First-principles data

| crystal | space group | functional | result |
|---|---|---|---|
| Lu3AlO6 | R-3 | r²SCAN | tensile strain at maximum stress 20 %; ideal tensile strength along the c axis 28.2 GPa |
| XA-type Fe₂CoSi | - | r²SCAN | tensile strain at maximum stress 18 %; ideal strength in ⟨100⟩ tension 12.31 GPa |
| Hf₆FeGa₂ | P6̄2m | r²SCAN | tensile strain at maximum stress 6 %; ideal tensile strength along the c axis 3.92 GPa |
| Ruddlesden–Popper Sr₃V₂O₇ | I4/mmm | r²SCAN+U | tensile strain at maximum stress 8 %; ideal tensile strength along the c axis 10.0 GPa |
| CaMgSi | P4/nmm | r²SCAN | tensile strain at maximum stress 12 %; ideal tensile strength along the c axis 6.03 GPa |
| gadolinium copper oxide | I4/mmm | r²SCAN | tensile strain at maximum stress 32 %; ideal tensile strength along the c axis 36.3 GPa |
| Tl₂WCl₆ | I4/mmm | r²SCAN | tensile strain at maximum stress 7 %; ideal strength in ⟨100⟩ tension 1.17 GPa |
| rocksalt titanium(IV) carbide | Fm3̄m | r²SCAN | tensile strain at maximum stress 20 %; ideal strength in ⟨100⟩ tension 34.4 GPa |
| copper(II) niobate | P4₂/mnm | r²SCAN | tensile strain at maximum stress 5 %; ideal tensile strength along the c axis 12.1 GPa |